Simulation summary

At the vdW-DF-cx level, BiIrO$_{4}$ (001) in P2$_{1}$/c (7.3 Å film) (remark: doubtful: it includes the strain energy of another functional's geometry) shows a surface energy per unit area of 1.09 J m⁻². At the PBEsol level, CoHfRuSc (110) in F$\bar{4}$3m (4.4 Å film) shows a surface energy per unit area of 2.04 J m⁻². According to HISS, BRbS$_{3}$ (001) in P2$_{1}$/c (5.6 Å film) (remark: doubtful: it includes the strain energy of another functional's geometry) has a surface energy per unit area of 0.25 J m⁻². At the r2SCAN level, Ca$_{2}$O$_{4}$Sn (100) in Pbam (5.7 Å film) shows a surface energy per unit area of 1.77 J m⁻². According to HSE06, Br$_{3}$CdTl (001) in Pnma (22.8 Å film) has a surface energy per unit area of 0.07 J m⁻². At the BEEF-vdW level, AsNb$_{2}$Ni (010) in P2$_{1}$/m (7.2 Å film) (remark: doubtful: it includes the strain energy of another functional's geometry) shows a surface energy per unit area of 2.20 J m⁻². According to SevenNet-l3i5 (machine-learned potential), AlZn (110) in P4/mmm (11.9 Å film) has a surface energy per unit area of 0.72 J m⁻². At the PET-OMAD-S+D3(BJ) (machine-learned potential) level, Cl$_{6}$Cs$_{2}$HgPd (100) in I4/mmm (3.7 Å film) shows a surface energy per unit area of 0.34 J m⁻². According to PET-OMAD-S (machine-learned potential), Pt$_{4}$RhV$_{5}$ (101) in P4/mmm (10.6 Å film) (remark: doubtful: the cell, or its vacuum, may be too small for this result) has a surface energy per unit area of 2.80 J m⁻². According to HSE06, GaLaPd (10$\bar{1}$0) in P$\bar{6}$2m (6.2 Å film) (remark: doubtful: it includes the strain energy of another functional's geometry) has a surface energy per unit area of 1.10 J m⁻². According to HSE06, Ag$_{4}$La$_{5}$Y (110) in P4/mmm (7.9 Å film) (remark: doubtful: it includes the strain energy of another functional's geometry) has a surface energy per unit area of 0.80 J m⁻². At the MACE-MPA-0 (machine-learned potential) level, AgPdSn$_{2}$ (11$\bar{2}$0) in P$\bar{3}$m1 (10.4 Å film) shows a surface energy per unit area of 0.68 J m⁻². According to r2SCAN+D3(BJ)-ATM, BaF$_{6}$Os (11$\bar{2}$0) in R$\bar{3}$ (11.2 Å film) (remark: doubtful: it includes the strain energy of another functional's geometry) has a surface energy per unit area of 0.33 J m⁻². At the SevenNet-0 (machine-learned potential) level, AgCuF$_{3}$ (001) in Pnma (5.5 Å film) shows a surface energy per unit area of 0.18 J m⁻². At the PET-MAD-S 1.6 (machine-learned potential) level, the (101) surface of TlAlPo2 in I4/mcm (5.4 Å film) shows a surface energy per unit area of 0.17 J m⁻². At the PBEsol level, AlCuSTe (010) in Cc (7.9 Å film) shows a surface energy per unit area of 0.46 J m⁻². At the MACE-MPA-0 (machine-learned potential) level, BaBi$_{2}$O$_{6}$ (11$\bar{2}$0) in P$\bar{3}$1m (8.4 Å film) shows a surface energy per unit area of 0.75 J m⁻². At the PBEsol level, AlInSi$_{2}$Sr$_{3}$ (010) in Imm2 (11.9 Å film) shows a surface energy per unit area of 0.87 J m⁻². According to r2SCAN, the (100) surface of Ti4Fe in I4/m (10.6 Å film) has a surface energy per unit area of 2.44 J m⁻². According to r2SCAN+D3(BJ), Cd$_{2}$MgS$_{3}$ (100) in Cmc2$_{1}$ (6.1 Å film) has a surface energy per unit area of 0.61 J m⁻². At the PBEsol level, the (100) surface of Hf5NbIn2 in I4/mmm (10.8 Å film) shows a surface energy per unit area of 1.71 J m⁻². At the PBEsol level, the (100) surface of Co3Al2B2 in Cmmm (5.8 Å film) (remark: doubtful: the cells may differ in a second way, such as a distortion that only some of them made, so their differences needn't come from the stated change) shows a surface energy per unit area of 2.96 J m⁻². At the PBEsol level, O$_{6}$SnSrTe (11$\bar{2}$0) in P312 (5.3 Å film) shows a surface energy per unit area of 1.08 J m⁻². At the r2SCAN level, H$_{3}$MgNi$_{2}$ (110) in Cmce (8.0 Å film) shows a surface energy per unit area of 1.07 J m⁻².